DFT results

At the hybrid DFT (HSE06) level, substitutional Ge next to interstitial Cr in Si-I (charge +1, spin 5/2, about C2v symmetry, nucleus: Si with 4 Si at 2.33 to 2.35 Å, 4.8 Å from the atom with the most spin, mean of 2 alike) (remark: the isotropic part lacks core polarization) shows a ²⁹Si A-tensor principal component of least magnitude of -3.06 MHz, a median-magnitude eigenvalue of A(²⁹Si) of -3.06 MHz and a ²⁹Si HF tensor principal value Aii (largest in magnitude) of -3.61 MHz.